Crystal	System	Theory	Remark	Result
MFM capacitor at 0 V (ferroelectric: tetragonal P4mm BaTiO3 (001), both electrodes: Pt (001))	BaO-terminated film, 17 cation planes, fcc Pt electrodes clamped to the film lattice, abrupt monodomain model, top interface with a full layer of Pb on the outermost cation sites, polarization pointing into the top interface, layers counted from the bottom one	r²SCAN+rVV10	not checked against measurements	density of states at the Fermi level in cation plane 13 1.9e-05 per eV per cation; density of states at the Fermi level in cation plane 14 0.0013 per eV per cation; density of states at the Fermi level in cation plane 15 0.0015 per eV per cation; density of states at the Fermi level in cation plane 16 0.028 per eV per cation; density of states at the Fermi level in cation plane 17 0.11 per eV per cation
MFM capacitor at 0 V (ferroelectric: tetragonal P4mm PbZr0.5Ti0.5O3 (001), both electrodes: Pd (001))	16 cation planes thick, ending in (Zr,Ti)O2 below and PbO above, ordered alloy, fcc Pd strained to fit the film, single domain, polarized toward the top interface, planes counted from the interface that the polarization points away from	r²SCAN+rVV10	not checked against measurements	density of states at the Fermi level in cation plane 13 0.00075 per eV per cation; density of states at the Fermi level in cation plane 14 0.0062 per eV per cation; density of states at the Fermi level in cation plane 15 0.014 per eV per cation; density of states at the Fermi level in cation plane 16 0.14 per eV per cation
shorted capacitor with a tetragonal PbTiO3 (001) ferroelectric layer (P4mm) on SrRuO3(001) and under SrVO3(001), each electrode SrO-terminated at the film	17 cation planes thick, ending in TiO2, cubic perovskite SrRuO3 and cubic perovskite SrVO3 strained to fit the film, abrupt single-domain model, polarized away from the top interface, planes counted from the interface that the polarization points away from	r²SCAN+rVV10	not checked against measurements	density of states at the Fermi level in cation plane 13 0.019 per eV per cation; density of states at the Fermi level in cation plane 14 0.0015 per eV per cation; density of states at the Fermi level in cation plane 15 0.21 per eV per cation; density of states at the Fermi level in cation plane 16 0.0036 per eV per cation; density of states at the Fermi level in cation plane 17 0.17 per eV per cation